B2GP-PLYP-D3(BJ)//ωB97X-D3(BJ) predicts that the capture of a free electron by vapor-phase RuH2(CO)4 with dissociation to RuH2(CO)3⁻ + CO (remark: not checked against measurements) has a thermochemical threshold energy at 0 K of -0.09 eV. PBE0-D3(BJ)//ωB97X-D3(BJ) gives the ionizing electron–Fe(CO)4 collision producing Fe(CO)3 + CO⁺ + 2e in the gas phase (remark: not checked against measurements; a ground state's spin is unsure) a thermochemical threshold energy at 0 K of 15.42 eV. ωB97M-V//ωB97X-D3(BJ) predicts that the gas-phase dissociative electron attachment e⁻ + GeHMe3 → GeMe3⁻ + H (remark: not checked against measurements) has a thermochemical threshold energy at 0 K of 2.39 eV. PBE0-D3(BJ)//ωB97X-D3(BJ) predicts that the electron-induced dipolar dissociation of gaseous SiHF2I into F⁻ and SiHFI⁺ (remark: not checked against measurements) has a thermochemical threshold energy at 0 K of 11.00 eV. ωB97M-V//ωB97X-D3(BJ) gives the gas-phase ion-pair formation e⁻ + WOBr3 → WOBr2⁺ + Br⁻ + e⁻ (remark: not checked against measurements) a thermochemical threshold energy at 0 K of 8.44 eV. CCSD(T)//ωB97X-D3(BJ) gives the gas-phase dissociative ionization e⁻ + InF2I → InF2⁺ + I + 2 e⁻ (remark: not checked against measurements) a thermochemical threshold energy at 0 K of 11.60 eV. CCSD(T)//ωB97X-D3(BJ) gives the gas-phase dissociative electron attachment e⁻ + SbH2Me → SbHMe + H⁻ (remark: not checked against measurements) a thermochemical threshold energy at 0 K of 2.07 eV. PBE0-D3(BJ)//ωB97X-D3(BJ) gives the gas-phase dissociative ionization e⁻ + SbPhCl2 → SbCl2 + Ph⁺ + 2 e⁻ (remark: not checked against measurements) a thermochemical threshold energy at 0 K of 11.10 eV. ωB97M-V//ωB97X-D3(BJ) gives the gas-phase dissociative ionization e⁻ + HfCpMe → HfCp⁺ + CH3 + 2 e⁻ (remark: not checked against measurements; spin-contaminated; a ground state's spin is unsure) a thermochemical threshold energy at 0 K of 9.11 eV. PBE0-D3(BJ)//ωB97X-D3(BJ) gives the gas-phase dissociative electron attachment e⁻ + MoCp(allyl)(CO) → MoCp(allyl)⁻ + CO (remark: not checked against measurements; a ground state's spin is unsure) a thermochemical threshold energy at 0 K of 1.31 eV. r2SCAN-D4//ωB97X-D3(BJ) gives the gas-phase dissociative ionization e⁻ + Hdmpd → (CH3)2CCHC(CH2)2 + H⁺ + 2 e⁻ (parent molecule: 2,4-dimethyl-1,3-pentadiene) a thermochemical threshold energy at 0 K of 17.11 eV. B2GP-PLYP-D3(BJ)//ωB97X-D3(BJ) gives the gas-phase dissociative ionization e⁻ + GeH3Ph → GeH3 + Ph⁺ + 2 e⁻ (remark: not checked against measurements) a thermochemical threshold energy at 0 K of 11.97 eV. r2SCAN-D4//ωB97X-D3(BJ) gives the gas-phase ion-pair formation e⁻ + WCl3Br → WCl3⁺ + Br⁻ + e⁻ (remark: not checked against measurements; a ground state's spin is unsure) a thermochemical threshold energy at 0 K of 8.17 eV. PBE0-D3(BJ)//ωB97X-D3(BJ) gives the electron-induced loss of a singly charged fluorine cation from gas-phase InF2Cl leaving neutral InFCl and 2 free electrons (remark: not checked against measurements) a thermochemical threshold energy at 0 K of 21.68 eV. CCSD(T)//ωB97X-D3(BJ) gives the electron-induced dipolar dissociation of gaseous SiH3SiH into H⁻ and Si(SiH3)⁺ (remark: not checked against measurements) a thermochemical threshold energy at 0 K of 10.12 eV. CCSD(T)//ωB97X-D3(BJ) gives Ga atom loss on electron ionization of gas-phase Ga(OAc) (giving rearranged OAc⁺ + 2e⁻) (remark: not checked against measurements) a thermochemical threshold energy at 0 K of 12.41 eV. r2SCAN-D4//ωB97X-D3(BJ) gives the electron-induced loss of a singly charged hydrogen cation from gas-phase SiH2(NH2)2 leaving neutral SiH(NH2)2 and 2 free electrons (remark: not checked against measurements) a thermochemical threshold energy at 0 K of 17.35 eV. ωB97M-V//ωB97X-D3(BJ) gives the gas-phase dissociative electron attachment e⁻ + Et2O → OEt⁻ + C2H5 (parent molecule: diethyl ether) (remark: not checked against measurements) a thermochemical threshold energy at 0 K of 1.98 eV. r2SCAN-D4//ωB97X-D3(BJ) gives the gas-phase dissociative electron attachment e⁻ + SnMeI2 → SnMeI + I⁻ (remark: not checked against measurements) a thermochemical threshold energy at 0 K of -1.39 eV. ωB97M-V//ωB97X-D3(BJ) predicts that the gas-phase dissociative ionization e⁻ + Sn(OtBu) → Sn⁺ + OtBu + 2 e⁻ (remark: not checked against measurements) has a thermochemical threshold energy at 0 K of 10.25 eV. PBE0-D3(BJ)//ωB97X-D3(BJ) predicts that the gas-phase ion-pair formation e⁻ + ZnMe(NMe2) → ZnMe⁺ + NMe2⁻ + e⁻ (remark: not checked against measurements) has a thermochemical threshold energy at 0 K of 9.71 eV. B2GP-PLYP-D3(BJ)//ωB97X-D3(BJ) predicts that the gas-phase ion-pair formation e⁻ + GeMeCl2 → GeCl2⁻ + CH3⁺ + e⁻ (remark: not checked against measurements) has a thermochemical threshold energy at 0 K of 9.59 eV. PBE0-D3(BJ)//ωB97X-D3(BJ) predicts that the gas-phase dissociative ionization e⁻ + Bi(vinyl) → Bi + C2H3⁺ + 2 e⁻ (remark: not checked against measurements) has a thermochemical threshold energy at 0 K of 10.88 eV. CCSD(T)//ωB97X-D3(BJ) gives the gas-phase ion-pair formation e⁻ + SeCl(OiPr) → Se(OiPr)⁺ + Cl⁻ + e⁻ (remark: not checked against measurements) a thermochemical threshold energy at 0 K of 7.51 eV. B2GP-PLYP-D3(BJ)//ωB97X-D3(BJ) gives the gas-phase dissociative electron attachment e⁻ + Ru(allyl)2(cod) → Ru(allyl)(cod)⁻ + allyl (cod: 1,5-cyclooctadiene) (remark: not checked against measurements) a thermochemical threshold energy at 0 K of 1.34 eV. PBE0-D3(BJ)//ωB97X-D3(BJ) predicts that the gas-phase ion-pair formation e⁻ + Mn(O2CH)2 → Mn(O2CH)⁺ + O2CH⁻ + e⁻ (remark: not checked against measurements) has a thermochemical threshold energy at 0 K of 8.71 eV. B2GP-PLYP-D3(BJ)//ωB97X-D3(BJ) gives the gas-phase dissociative electron attachment e⁻ + TaH → Ta + H⁻ (remark: not checked against measurements; a ground state's spin is unsure; an atom's spin-orbit lowering may be too small) a thermochemical threshold energy at 0 K of 1.77 eV. PBE0-D3(BJ)//ωB97X-D3(BJ) predicts that the gas-phase ion-pair formation e⁻ + NiCl2(SMe2) → NiCl2⁻ + Me2S⁺ + e⁻ (remark: not checked against measurements) has a thermochemical threshold energy at 0 K of 6.77 eV. CCSD(T)//ωB97X-D3(BJ) predicts that the gas-phase ion-pair formation e⁻ + GeI2 → GeI⁺ + I⁻ + e⁻ (remark: not checked against measurements) has a thermochemical threshold energy at 0 K of 6.84 eV. CCSD(T)//ωB97X-D3(BJ) predicts that the electron-induced loss of a singly charged oxygen cation from gas-phase RuO2(OH) leaving neutral RuO(OH) and 2 free electrons (remark: not checked against measurements; a large triples correction; a ground state's spin is unsure) has a thermochemical threshold energy at 0 K of 18.36 eV. PBE0-D3(BJ)//ωB97X-D3(BJ) gives the gas-phase ion-pair formation e⁻ + NMe2Pr → CH2NMe2⁺ + C2H5⁻ + e⁻ (parent molecule: N,N-dimethylpropylamine) (remark: not checked against measurements) a thermochemical threshold energy at 0 K of 9.21 eV. ωB97M-V//ωB97X-D3(BJ) gives the gas-phase dissociative ionization e⁻ + Te(OMe)2 → Te(OMe)⁺ + OCH3 + 2 e⁻ (remark: not checked against measurements) a thermochemical threshold energy at 0 K of 10.64 eV.